MoReB [Ima2]; r2SCAN meta-GGA; volume 11.8 Å³/atom